Calculated properties

Task: estimate the ωB97X-D3(BJ) result for the reactant complex of the gas-phase abstraction IrCl3 + CH3 → IrCl2 + CH3Cl (quartet).
Answer: scissile Ir–Cl bond distance 2.21 angstrom, MBO of the Ir–Cl bond that breaks in the reaction 1.08, carbon–chlorine distance for the bond that the reaction forms 3.00 angstrom and C–Cl Mayer BO (bond made in the reaction) 0.04

Task: estimate the ωB97X-D3(BJ) result for the gas-phase silyl-transfer TS leading from the reactants IrCl3 and SiH4 to the products Ir(SiH3)Cl2 and HCl (triplet pathway, step 2 of 2).
Answer: scissile Ir–Cl bond distance 2.44 angstrom, MBO of the Ir–Cl bond that breaks in the reaction 0.65, scissile H–Si bond distance 2.40 angstrom, MBO of the H–Si bond that breaks in the reaction 0.09, iridium–silicon distance for the bond that the reaction forms 2.34 angstrom and Ir–Si Mayer BO (bond made in the reaction) 0.96

Task: estimate the ωB97X-D3(BJ) result for the gas-phase ligand exchange Ir(C2H4)2Cp + AlCl3 → Ir(C2H4)2Cl + AlCpCl2.
Answer: d(Ir–Cl) of the new bond in the first product 2.28 angstrom, MBO of the newly formed Ir–Cl bond in product 1 0.83, Hirshfeld charge q(Ir) in the first product 0.27 e, r(Al–C) for the bond formed in the second product 2.19 angstrom, Mayer bond index for the Al-C bond formed in the second product 2.18 and Hirshfeld charge of the aluminum atom in the second product 0.46 e

Q: What does ωB97X-D3(BJ) give for gaseous IrCl⁺ (quartet, cation of: iridium monochloride)?
A: The Ir–Cl interatomic distance is 2.123 angstrom.

Task: estimate the ωB97X-D3(BJ) result for the gas-phase ligand exchange Ir(EtCp)(chd) + AlCl3 → Ir(chd)Cl + Al(EtCp)Cl2 (chd: 1,3-cyclohexadiene).
Answer: d(Ir–Cl) of the new bond in the first product 2.24 angstrom, MBO of the newly formed Ir–Cl bond in product 1 0.96, Hirshfeld charge q(Ir) in the first product 0.15 e, r(Al–C) for the bond formed in the second product 2.18 angstrom, Mayer bond index for the Al-C bond formed in the second product 2.16 and Hirshfeld charge of the aluminum atom in the second product 0.45 e

Q: What does ωB97X-D3(BJ) give for the transition state for the gas-phase abstraction reaction IrCl3 + CH3 → IrCl2 + CH3Cl (quartet path)?
A: The length of the breaking Ir–Cl bond is 2.42 angstrom, the Mayer bond order (MBO) of the Ir–Cl bond being broken is 0.59, the C-Cl distance (forming bond) is 2.12 angstrom and the Mayer bond order of the developing carbon–chlorine bond is 0.57.

Q: What does ωB97X-D3(BJ) give for the gas-phase protolysis Ir(EtCp)(cod) + HCl → Ir(cod)Cl + EtCpH (EtCpH: 1-ethylcyclopentadiene, cod: 1,5-cyclooctadiene)?
A: The d(Ir–Cl) of the new bond in the first product is 2.29 angstrom, the MBO of the newly formed Ir–Cl bond in product 1 is 0.84, the Hirshfeld charge q(Ir) in the first product is 0.24 e, the r(H–C) for the bond formed in the second product is 1.11 angstrom and the Mayer bond index for the H-C bond formed in the second product is 0.92.

Task: estimate the ωB97X-D3(BJ) result for the reactant-complex minimum on the gas-phase potential energy surface for the silylation IrCl3 + SiH4 → Ir(SiH3)Cl2 + HCl (spin multiplicity 3).
Answer: scissile Ir–Cl bond distance 2.22 angstrom, MBO of the Ir–Cl bond that breaks in the reaction 1.02, scissile H–Si bond distance 1.86 angstrom, MBO of the H–Si bond that breaks in the reaction 0.32, iridium–silicon distance for the bond that the reaction forms 2.45 angstrom and Ir–Si Mayer BO (bond made in the reaction) 0.68